Calculated properties

Q: What does DFT-HSE06 give for the (100) facet of orthorhombic EuLiO$_{2}$ (Pnma) (5.6 Å thin film) (remark: doubtful)?
A: The calculated E$_{g}$ is 3.5 eV.

Task: estimate the DFT-HSE06 result for the (110) facet of orthorhombic Ni$_{3}$Co$_{2}$As$_{2}$ (Ibam) (10.0 Å thin film).
Answer: calculated E$_{g}$ 0.0 eV

Task: estimate the DFT-PBEsol result for the (010) surface of In5As2Sb3 (Cm) (9.0 Å film).
Answer: calculated E$_{g}$ 0.8 eV
Measurements on bulk InAs0.4Sb0.6 (alloy, F-43m) find an optical gap of 0.1 eV (298 K, approximate composition of gap minimum; may be raised by Moss-Burstein shift, optical absorption).

Q: What does HISS give for the (100) facet of orthorhombic SnGe$_{5}$ (Cmc2$_{1}$) (H-terminated 12.3 Å slab)?
A: The calculated E$_{g}$ is 1.6 eV.

Q: What does DFT-r2SCAN give for the (100) facet of tetragonal Sc$_{3}$Se (I-4) (11.0 Å thin film)?
A: The calculated E$_{g}$ is 0.0 eV.

Task: estimate the B3LYP result for SnSCNF (Pnma).
Answer: calculated E$_{g}$ 4.0 eV

Task: estimate the r2SCAN+rVV10 result for the (11-20) facet of rhombohedral NbLa$_{2}$MgO$_{6}$ (R-3) (8.6 Å thin film).
Answer: calculated E$_{g}$ 0.0 eV

Task: estimate the HSE03 result for a (010) surface slab of Al$_{2}$Ru$_{3}$Ti (approx. thickness: 13 Å, orientation: {110} (parent cubic basis)).
Answer: calculated E$_{g}$ 0.0 eV

Q: What does DFT-HSE06 give for the (010) facet of monoclinic PbHfCa$_{2}$O$_{6}$ (P2$_{1}$/c) (5.8 Å thin film)?
A: The calculated E$_{g}$ is 3.2 eV.

Q: What does optB88-vdW give for the (100) facet of tetragonal Al$_{5}$ZrSc$_{2}$ (I4/mmm) (10.2 Å thin film)?
A: The calculated E$_{g}$ is 0.0 eV.

Q: What does DFT-HSE06 give for Ir5Rh4 (Immm)?
A: The calculated E$_{g}$ is 0.0 eV.

Q: What does HSEsol+SOC give for the (010) facet of monoclinic W$_{3}$HfC$_{4}$ (C2/m) (4.7 Å thin film)?
A: The calculated E$_{g}$ is 0.0 eV.